Compound  Space group  System  Functional  Result  experimental value
GaAlBi2  P3m1  -  DFT (PBEsol)  lattice constant a 4.466 Å; lattice constant c 7.355 Å; density 6.726 g/cm³; mean distance to the nearest neighbour 2.739 Å; shortest distance between two atoms 2.739 Å  -
orthorhombic Ti-W-Al compound TiWAl4  Amm2, no. 38  -  DFT (PBE)  lattice constant a 4.050 Å; lattice constant b 3.852 Å; lattice constant c 11.96 Å  -
Ge3Si3N8  P-6  O substituting for N (next to 2 Ge and 1 Si), 1 in 16  DFT (PBE)  lattice constant a 7.953 Å; lattice constant c 3.027 Å; mean distance from the doped site to its 3 nearest neighbours 1.895 Å; change in volume per atom 1.506 %  -
monoclinic Ga4Al4N5P3  Pm, no. 6  N-site C (CN) (site 3 of 5), 20% C-doped  DFT (PBE)  lattice constant a 4.957 Å; lattice constant b 3.314 Å; lattice constant c 14.07 Å; mean distance from the doped site to its 4 nearest neighbours 2.022 Å; change in volume per atom 0.552 %  -
tetragonal NbPO5  P4/nmm, no. 129  -  DFT (PBE)  lattice constant a 6.481 Å; lattice constant c 4.193 Å; density 3.845 g/cm³; mean distance to the nearest neighbour 1.603 Å; mean distance from Nb to its nearest neighbour 1.760 Å  -
gamma-Ni  -  -  DFT (PBEsol)  lattice constant a 3.464 Å  a = 3.52 Å
ZrMoN2  P-6m2  O substituting for N, 1 in 18  r2SCAN meta-GGA  lattice constant a 2.989 Å; lattice constant c 5.680 Å; mean distance from the doped site to its 7 nearest neighbours 2.334 Å; change in volume per atom 0.296 %  -
GaZnAlO4  R3m  -  DFT (PBEsol)  lattice constant a 3.124 Å; lattice constant c 25.70 Å  -
2H-PbI2  P-3m1, no. 164  Pb-site Sb (SbPb), doped at 1 in 9, biaxially strained by -0.75% in the (0001) plane  PBE+D3(BJ)  lattice constant a 4.524 Å; lattice constant c 6.961 Å; mean distance from the doped site to its 6 nearest neighbours 3.126 Å; change in volume per atom -0.941 %  -
Ta3Sb  Pm-3n  Si substituting for Sb, 1 in 8  DFT (PBE)  lattice constant a 5.280 Å; mean distance from the doped site to its 12 nearest neighbours 2.885 Å; change in volume per atom -1.118 %  -
orthorhombic FeNbO4 (iron niobium oxide)  F222, no. 22  -  DFT (PBEsol)  lattice constant a 5.416 Å; lattice constant b 5.418 Å; lattice constant c 9.910 Å  -
pyrite FeS2  Pa-3  -  DFT-LDA  lattice constant a 5.286 Å; density 5.394 g/cm³; mean distance to the nearest neighbour 2.183 Å; shortest distance between two atoms 2.173 Å  a = 5.42 Å (C2 (pyrite type), diffraction), density = 5 g/cm³ (298 K)
hexagonal Mg2PtSi (magnesium platinum silicide)  P63/mmc, no. 194  Pt-site Fe (FePt), 1 out of 8  DFT-LDA  lattice constant a 4.212 Å; lattice constant c 8.444 Å; mean distance from the doped site to its 3 nearest neighbours 2.276 Å; change in volume per atom -0.988 %  -
β-TaNO  P21/c, no. 14  O-site P (PO), 1 out of 8  r2SCAN meta-GGA  lattice constant a 5.027 Å; lattice constant b 5.187 Å; lattice constant c 5.156 Å; mean distance from the doped site to its 3 nearest neighbours 2.441 Å; change in volume per atom 2.873 %  -
monoclinic GaB3N2P2  Cm, no. 8  -  PBE+D3(BJ)  lattice constant a 11.36 Å; lattice constant b 3.041 Å; lattice constant c 5.310 Å  -
trigonal SnSi3 (tin silicide)  P3m1, no. 156  Sn-site Ga (GaSn), 1 out of 9  DFT (PBE)  lattice constant a 4.022 Å; lattice constant c 6.728 Å; mean distance from the doped site to its 4 nearest neighbours 2.412 Å; change in volume per atom -1.569 %  -
hexagonal AsTe  P63/mmc, no. 194  -  DFT (PBEsol)  lattice constant a 3.904 Å; lattice constant c 7.561 Å; density 6.741 g/cm³; mean distance to the nearest neighbour 2.941 Å; mean distance from As to its 6 nearest neighbours 2.941 Å  -
wurtzite BN  -  -  DFT (PBE)  lattice constant a 2.555 Å; lattice constant c 4.225 Å; density 3.452 g/cm³; mean distance to the nearest neighbour 1.567 Å; shortest distance between two atoms 1.567 Å  a = 2.55 Å (wurtzite, 300 K), density = 3.48 g/cm³ (wurtzite, 300 K)
tetragonal SrPbTi2O6 (strontium lead titanium oxide)  P4mm, no. 99  -  DFT (PBEsol)  lattice constant a 5.513 Å; lattice constant c 3.989 Å  -
Ga6P3Sb2As  P1  -  r2SCAN meta-GGA  lattice constant a 5.705 Å; lattice constant b 7.005 Å; lattice constant c 8.084 Å  -
MgZnO2  R3m  -  r2SCAN meta-GGA  lattice constant a 3.229 Å; lattice constant c 15.71 Å; density 4.272 g/cm³; mean distance to the nearest neighbour 1.967 Å; shortest distance between two atoms 1.962 Å  -
chalcopyrite InGaP2  I-42d, no. 122  Ga-site Al (AlGa), 1 out of 8  DFT (PBEsol)  lattice constant a 5.672 Å; lattice constant c 11.23 Å; mean distance from the doped site to its 4 nearest neighbours 2.368 Å; change in volume per atom 0.153 %  -
GeSi3  C2/m  -  DFT (PBE)  lattice constant a 13.00 Å; lattice constant b 3.917 Å; lattice constant c 6.788 Å; density 3.062 g/cm³; mean distance to the nearest neighbour 2.386 Å; β of the conventional cell 100.0 °  -
trigonal Mo2S2SeTe  P3m1, no. 156  -  PBE+D3(BJ)  lattice constant a 3.261 Å; lattice constant c 12.63 Å  -